Simulation summary

Calculations on a freestanding sheet of C with PBEsol yield a lowest optical phonon at the zone centre (negative if imaginary) of 874.4 cm⁻¹.

With GW (G0W0@PBE), we obtain for tetragonal NaLi2CuO2 (No. 107) (+3% biaxial strain in the (001) plane) a theoretical smallest direct gap of 4.333 eV.

Calculations on rock-salt TiB (Fm-3m) with PBEsol yield an elastic constant C44 of 43.96 GPa, a Poisson's ratio (Hill average) of 0.303, a longitudinal speed of sound in a polycrystal of 8.292 km/s, a transverse speed of sound in a polycrystal of 4.411 km/s and an elastic Debye temperature of 653.5 K. In the lab, TiB (Pnma) shows a Debye temperature of 662 K (calorimetric, traces of TiB2, low-temperature specific heat).

With PBE+D3(BJ), we obtain for tetragonal ZnSn3O4 (No. 107) (-2% uniaxial strain along [001]) (remark: without LO-TO splitting) a highest zone-center phonon of 548 cm-1.

With PBE0@PBE, we obtain for matlockite-type BaFCl (No. 129) a theoretical smallest direct gap of 7.658 eV.

Calculations on cubic Ba2Ta2O7 (No. 227) with PBE yield a bulk modulus of 153 GPa.

Calculations on monoclinic In3GaTe2Se2 (No. 5) (-2.4% uniaxial strain along [001]) with LDA yield a theoretical smallest direct gap of 0.306 eV.

With r2SCAN, we obtain for hexagonal WMo2VS8 (No. 187) a density of states within about 0.4 eV of the Fermi level of 0.080 states/eV per atom, a spin polarisation near the Fermi level of -33.96 % and a largest spin moment on one atom of 0.955 μB.

With MACE-MPA-0 (machine-learned potential), we obtain for monoclinic CoIrAl5 (No. 8) (remark: without LO-TO splitting) a highest zone-center phonon of 370 cm-1.

Calculations on tetragonal CsTi2P2 (No. 139) with PBEsol yield a density of 3.792 g/cm³, a mean distance to the nearest neighbour of 2.703 Å, a lattice constant a of 4.191 Å, a lattice constant c of 14.49 Å and a mean distance from the Ti site to its 4 nearest neighbours of 2.425 Å.

Calculations on rhombohedral ordered Ta0.2Nb0.8N (No. 166) (at 8 GPa) with r²SCAN+rVV10 yield a volume of 11 Å³/atom.

With PBE, we obtain for fluorite CdF2 (Fm-3m) (+0.8% biaxial strain in the (111) plane) a static dielectric constant of 9. When unstrained CdF2 (Fm-3m) is measured, the static permittivity is 8.33 (300 K, 100 kHz to 10 MHz).